DFT results

calcium tin oxide Ca<sub>2</sub>Sn<sub>3</sub>O<sub>8</sub> [C2/m] | r²SCAN with independent particles and HSE06's gap, at long wavelengths | independent-particle birefringence Δn in the long-wavelength limit 0.044 | index of refraction n(λ → ∞) at the independent-particle level 1.82
aluminum vanadium oxide Al<sub>3</sub>VO<sub>6</sub> [R3] | r²SCAN+U | mean atomic volume 8.9 Å^3/atom